Calculated properties

Formula; Space group; Method; Remark; Total magnetic moment per atom [μ_B/atom]
SrPd2Zn2; I4/mmm; r2SCAN meta-GGA; -; 0.00
RbScAs₂O₇; P2₁/c; r2SCAN meta-GGA; -; 0.00
potassium tantalum sulfide KTa₂S₄; Pmm2; r²SCAN+rVV10; -; 0.00
vanadium rhodium hydride V₃RhH; Ama2; r²SCAN+rVV10; the magnetic order is undecided; 0.00
copper gallium selenide CuGa₅Se₈; P-42m; r2SCAN meta-GGA; -; 0.00
Ra2SrCl6; P-6; r²SCAN+rVV10; -; 0.00
Rb₃Mg₃H₂F₇; Pmmm; r²SCAN+rVV10; -; 0.00
cadmium pyroniobate; Fd-3m; r2SCAN meta-GGA; -; 0.00
Th-Rh-In compound ThRhIn₅; P4/mmm; r2SCAN meta-GGA; -; 0.00
BaLa2PtO5; P4/mbm; r2SCAN meta-GGA; -; 0.00
CdBrF; Pnma; r2SCAN meta-GGA; -; 0.00
K₃OI; Pm-3m; r²SCAN+rVV10; -; 0.00
Hg-Tl-Bi compound HgTl₃Bi; I4mm; r²SCAN+rVV10; -; 0.00
RaAcAu3Pb; P3m1; DFT (PBEsol); -; 0.00
tin(IV) selenite; P-3; r2SCAN meta-GGA; -; 0.00
Ba4(O2)Br6; P42/nmc; r²SCAN+rVV10; -; 0.00